formula  space group  theory  result
monoclinic HgIn2PaBr6  C2  r²SCAN+rVV10 shifted to the HSE06 gap  lowest photon energy with direct absorption coefficient α_dir ≥ 10 μm⁻¹ 0.61 eV; photovoltaic efficiency limit of a 0.5 μm film from direct optical transitions 15.3 %
MnO2  Fd-3m  r²SCAN+U shifted to the HSE06 gap  lowest photon energy with direct absorption coefficient α_dir ≥ 10 μm⁻¹ 3.58 eV; α_direct at λ = 589 nm 0.00 per μm; photovoltaic efficiency limit of a 0.5 μm film from direct optical transitions 2.0 %
cubic Ba6ThO8  Fm-3m  r²SCAN shifted to the HSE06 gap  lowest photon energy with direct absorption coefficient α_dir ≥ 10 μm⁻¹ 4.84 eV; α_direct at λ = 589 nm 0.00 per μm; photovoltaic efficiency limit of a 0.5 μm film from direct optical transitions 0.0 %
monoclinic K2Ag(CO3)2  C2/m  r²SCAN shifted to the HSE06 gap  lowest photon energy with direct absorption coefficient α_dir ≥ 10 μm⁻¹ 1.88 eV; photovoltaic efficiency limit of a 0.5 μm film from direct optical transitions 24.6 %
cubic Zn3BeSe4  P-43m  r²SCAN shifted to the HSE06 gap  lowest photon energy with direct absorption coefficient α_dir ≥ 10 μm⁻¹ 4.12 eV; α_direct at λ = 589 nm 0.00 per μm; photovoltaic efficiency limit of a 0.5 μm film from direct optical transitions 4.3 %
cubic cesium nickel hexacyanoferrate(II) (Cs2NiFe(CN)6)  Fm-3m  r²SCAN shifted to the HSE06 gap  lowest photon energy with direct absorption coefficient α_dir ≥ 10 μm⁻¹ 7.28 eV; α_direct at λ = 589 nm 0.00 per μm; photovoltaic efficiency limit of a 0.5 μm film from direct optical transitions 0.0 %
MoF3  Pm-3m  r²SCAN+U shifted to the HSE06 gap  lowest photon energy with direct absorption coefficient α_dir ≥ 10 μm⁻¹ 5.06 eV; α_direct at λ = 589 nm 0.00 per μm; photovoltaic efficiency limit of a 0.5 μm film from direct optical transitions 0.0 %
Li4Al3Ge3O12I  P-43n  r²SCAN shifted to the HSE06 gap  lowest photon energy with direct absorption coefficient α_dir ≥ 10 μm⁻¹ 6.31 eV; α_direct at λ = 589 nm 0.00 per μm; photovoltaic efficiency limit of a 0.5 μm film from direct optical transitions 0.0 %